1. Ca2SnPCl3 in P4/mmm: PBEsol+D3(BJ) (remark: doubtful: the k-mesh, or the interpolation on it, may be too coarse) DOS near E_F (about ±0.2 eV) 0.112 states/eV per atom
2. HTiS2 in Cmcm: LDA DOS near E_F (about ±0.2 eV) 0.367 states/eV per atom
3. IrGe in Pnma, +1% biaxial strain in the (001) plane: LDA DOS near E_F (about ±0.2 eV) 0.551 states/eV per atom
4. Hf2Zr2C3N in R3m: PBE DOS near E_F (about ±0.2 eV) 0.157 states/eV per atom
5. PdIrGeSi in Pmn21: PBE DOS near E_F (about ±0.2 eV) 0.214 states/eV per atom
6. Sn2Si3C4Ge in P3m1: rev-vdW-DF2 DOS near E_F (about ±0.2 eV) 0.160 states/eV per atom
7. simple cubic antimony: LDA (remark: doubtful) DOS near E_F (about ±0.2 eV) 0.504 states/eV per atom
8. TaVC2 in P4/mmm, on the lattice of TaNbC2: PBE DOS near E_F (about ±0.2 eV) 0.564 states/eV per atom, mean Fermi velocity ⟨v_F⟩ 4.769 10⁵ m/s
9. Ga2AlSb3 in C2/m, +2% biaxial strain in the (001) plane, other dimensions held: r2SCAN DOS near E_F (about ±0.2 eV) 0.338 states/eV per atom, strain energy per atom 7.797 meV per atom, mean biaxial stress (tension positive) 2.601 GPa
10. YCo2Ge2 in I4/mmm: SCAN DOS near E_F (about ±0.2 eV) 0.451 states/eV per atom
11. tetragonal La2CoO4 in I4/mmm: PBEsol DOS near E_F (about ±0.2 eV) 0.306 states/eV per atom, spin polarization near E_F -73.02 %, maximum local spin moment 1.853 μB; vs experimental value: La2CoO4 (Cmce): ordered moment = 2.9 μB (for Co)
12. TaPtS4, two-dimensional (2D) nanosheet, +4.5% biaxial strain in its plane: PBE DOS near E_F (about ±0.2 eV) 0.530 states/eV per atom, strain energy per atom 36.31 meV per atom, mean normal membrane stress (tension positive) 3.240 N/m
13. Ti4CN3 in Cmmm, +2% biaxial strain in the (001) plane, other dimensions held: r2SCAN DOS near E_F (about ±0.2 eV) 0.370 states/eV per atom, strain energy per atom 15.63 meV per atom, mean biaxial stress (tension positive) 12.77 GPa
14. Y2FeCo3B4 in C222, +1.2% uniaxial strain along [001]: revPBE DOS near E_F (about ±0.2 eV) 0.407 states/eV per atom
15. MoReS4 in P-6m2: WC DOS near E_F (about ±0.2 eV) 0.606 states/eV per atom
16. La2FeTiO6 in P4/mmm, at 1.5 GPa: PBE DOS near E_F (about ±0.2 eV) 0.282 states/eV per atom, spin polarization near E_F -66.65 %, maximum local spin moment 2.973 μB
17. FePd (iron palladium) in Pm-3m: r2SCAN (remark: not the ground state) DOS near E_F (about ±0.2 eV) 1.051 states/eV per atom, mean Fermi velocity ⟨v_F⟩ 3.366 10⁵ m/s, spin polarization near E_F -75.80 %, maximum local spin moment 3.337 μB; vs experimental value: FePd (P4/mmm): ordered moment = 2.9 μB (for Fe, neutron diffraction)
18. Pt2PdNiSi4 in Pm: r2SCAN DOS near E_F (about ±0.2 eV) 0.282 states/eV per atom
19. Ti2AlN MAX phase, -0.8% biaxial strain in the (0001) plane: PBE DOS near E_F (about ±0.2 eV) 0.472 states/eV per atom, strain energy per atom 1.792 meV per atom, mean biaxial stress (tension positive) -2.652 GPa
20. Mn3Co4Ni in Amm2: PBE DOS near E_F (about ±0.2 eV) 1.621 states/eV per atom
21. ZrMoN2 in R-3m: PBEsol DOS near E_F (about ±0.2 eV) 0.531 states/eV per atom, mean Fermi velocity ⟨v_F⟩ 4.868 10⁵ m/s
22. BaCaZrNbO6 in F-43m: PBE DOS near E_F (about ±0.2 eV) 0.203 states/eV per atom
23. rock-salt hafnium monocarbide, +2% uniaxial strain along [001]: PBE DOS near E_F (about ±0.2 eV) 0.143 states/eV per atom, strain energy per atom 6.911 meV per atom, uniaxial stress (+ tensile, − compressive) 8.572 GPa
24. RuCo2Si6 in P-3m1, +2% biaxial strain in the (11-20) plane: optB88-vdW DOS near E_F (about ±0.2 eV) 0.387 states/eV per atom
25. CrFeRh4Ge2 in R-3m: PBEsol DOS near E_F (about ±0.2 eV) 1.000 states/eV per atom, spin polarization near E_F -22.67 %, maximum local spin moment 3.042 μB
26. InSbPAs in Pmm2: r2SCAN (remark: doubtful: it relaxed to a cell whose proportions differ from the given one's by over 8%) DOS near E_F (about ±0.2 eV) 0.221 states/eV per atom, mean Fermi velocity ⟨v_F⟩ 6.723 10⁵ m/s
27. In4GaAs2Bi3 in I-4m2: revPBE+D3(BJ) (remark: doubtful) DOS near E_F (about ±0.2 eV) 0.122 states/eV per atom
28. Cd3B2Sn3C2 in P-6m2, +1.6% biaxial strain in the (0001) plane, other dimensions held: LDA (remark: doubtful) DOS near E_F (about ±0.2 eV) 0.245 states/eV per atom
29. HfPd2Te4Se2 in P3m1, +1.6% biaxial strain in the (0001) plane, other dimensions held: rSCAN DOS near E_F (about ±0.2 eV) 0.444 states/eV per atom
30. MoRu in P-6m2, -2% uniaxial strain along [11-20]: r2SCAN DOS near E_F (about ±0.2 eV) 0.798 states/eV per atom, mean Fermi velocity ⟨v_F⟩ 5.471 10⁵ m/s
31. Si2CGe in Pmn21, -0.75% biaxial strain in the (001) plane: GFN1-xTB (tight binding) (remark: doubtful: it relaxed to a cell whose proportions differ from the given one's by over 8%) DOS near E_F (about ±0.2 eV) 0.081 states/eV per atom, strain energy per atom 1.677 meV per atom, mean biaxial stress (tension positive) -2.170 GPa
32. Hf5C2N3 in I4/mmm: PBE DOS near E_F (about ±0.2 eV) 0.230 states/eV per atom